Calculated properties

At the r2SCAN+rVV10 level, one Cl2 molecule in borophosphosilicate glass (Si28B6P4O75, B:P:Si = 3:2:14) (lowest-energy interstitial site of one cell, centre 2.94 Å from the nearest pristine host atom, shortest contact with the host Cl···O 2.81 Å) (remark: not checked against measurements; the glass is a bond-switching model) shows a solution energy (relative to the free gas, negative if bound) of -0.53 eV and a change in zero-point energy on dissolution of 0.03 eV.

At the r2SCAN+rVV10 level, one HF molecule in hydrogenated amorphous carbon (a-C:H) with 36% H (modelled as C96H54) (at one cell's lowest site, centred 2.1 Å from the nearest atom of the undisturbed glass, closest contact H to C 1.97 Å) (remark: not checked against measurements; the glass is a bond-switching model) shows a solution energy (relative to the free gas, negative if bound) of -0.46 eV and a change in zero-point energy on dissolution of 0.06 eV.

According to PBEsol on r2SCAN geometries, an extra K atom in porous organosilicate glass (SiCOH) with two methyl groups to three Si (charge +1, Fermi level at mid-gap, mean over cells' lowest sites) (remark: not checked against measurements; the glass is a bond-switching model) has a heat of solution relative to bulk K of -1.59 eV and a solution energy relative to an isolated K atom of -2.52 eV.

At the optB86b-vdW on r2SCAN geometries level, Ru incorporated on the C sublattice in cubic zirconium carbide (ZrC) (space group Fm-3m) (remark: not checked against measurements) shows a Ru impurity formation energy, referenced to bulk Ru and diamond of 6.29 eV.

According to HSE06 on r2SCAN geometries, amorphous SiO2 with one added Ge atom (charge state 0, averaged over the lowest-energy site in each cell) (remark: not checked against measurements; a learned potential made the glass) has a solution energy relative to an isolated Ge atom of -1.01 eV.

According to optB86b-vdW on r2SCAN geometries, Cu in an interstitial position in trigonal tungsten carbide (W2C) (space group P-31m) (remark: not checked against measurements) has a heat of solution of Cu from bulk copper of 3.18 eV.

At the DD-PBE0 on r2SCAN geometries level, amorphous GeSe2 with one added Ru atom (in charge state +3, E_F = (E_VBM + E_CBM)/2, averaged over the most favourable site per cell) (remark: not checked against measurements; a learned potential made the glass; the guest binds to a flaw of the glass in some cells; charge or spin leaves the guest in some cells) shows a solution energy relative to an isolated Ru atom of -3.70 eV.

At the PBEsol on r2SCAN geometries level, Y on Ni's site in NiSi (space group Pnma) (remark: not checked against measurements) shows an Y impurity formation energy, referenced to bulk Y and bulk Ni of 3.57 eV.

At the PBEsol on r2SCAN geometries level, Al incorporated on the Si sublattice in cubic cobalt silicide (CoSi2) (space group Fm-3m) (chemical-potential range limited by precipitation of the pure elements or by vacancies forming spontaneously, without other compounds as competing phases) (remark: not checked against measurements) shows a defect formation energy of dissolved Al, Co-rich chemical potentials, bulk Al reference of -0.50 eV and a defect formation energy of dissolved Al, Si-rich chemical potentials, bulk Al reference of 0.37 eV.

According to rev-vdW-DF2 on r2SCAN+rVV10 geometries, one triplet O2 molecule in amorphous SiO2 (at one cell's lowest site, centred 3.11 Å from the nearest atom of the undisturbed glass, closest contact O to O 3.08 Å) (remark: not checked against measurements; a learned potential made the glass; the search can miss sites where the gas takes an electron or reacts) has a solution energy (relative to the free gas, negative if bound) of -0.25 eV.

According to PBEsol on r2SCAN geometries, Li incorporated on the Al sublattice in cubic NiAl intermetallic (space group Pm-3m) (chemical-potential range limited by precipitation of the pure elements or by vacancies forming spontaneously, without other compounds as competing phases) (remark: not checked against measurements) has a defect formation energy of dissolved Li, Ni-rich chemical potentials, bulk Li reference of -0.29 eV and a defect formation energy of dissolved Li, Al-rich chemical potentials, bulk Li reference of 0.83 eV.

At the PBE0-D3(BJ) on r2SCAN+rVV10 geometries level, one CO molecule in amorphous SiN:H network in which H makes up 20% of the atoms (Si44N62H26 cell) (lowest-energy interstitial site of one cell, centre 2.99 Å from the nearest pristine host atom, shortest contact with the host C···H 2.55 Å) (remark: not checked against measurements; the glass is a bond-switching model; for the intact gas, which may also react with the glass) shows a solution energy (relative to the free gas, negative if bound) of -0.49 eV.

At the PBE0-D3(BJ) on r2SCAN+rVV10 geometries level, one Ne atom in a-SiOCN (11 at.% H, Si40O40N18C10H14 supercell) (lowest-energy interstitial site of one cell, centre 2.65 Å from the nearest pristine host atom, shortest contact with the host Ne···H 2.65 Å) (remark: not checked against measurements; the glass is a bond-switching model) shows a solution energy (relative to the free gas, negative if bound) of -0.09 eV.

According to PBEsol on r2SCAN geometries, amorphous Ti37Al27C36 with one added Ga atom (geometry-optimized from the largest cavities, site average) (remark: not checked against measurements; a learned potential made the glass) has a heat of solution relative to bulk Ga of 0.17 eV.

At the r2SCAN+rVV10 level, one H2O molecule in silicon-rich hydrogenated amorphous silicon nitride (SiN:H) with 13% H (modelled as Si52N56H16) (at one cell's lowest site, centred 2.38 Å from the nearest atom of the undisturbed glass, closest contact H to N 2.06 Å) (remark: not checked against measurements; the glass is a bond-switching model; for the intact gas, which may also react with the glass) shows a solution energy (relative to the free gas, negative if bound) of -0.51 eV and a change in zero-point energy on dissolution of 0.07 eV.

According to PBEsol on r2SCAN geometries, an extra Zn atom in amorphous SiOₓ with x = 1.75 (charge +1, Fermi level at mid-gap, mean over cells' lowest sites) (remark: not checked against measurements; the glass is a bond-switching model) has a heat of solution relative to bulk Zn of 3.01 eV and a solution energy relative to an isolated Zn atom of 1.43 eV.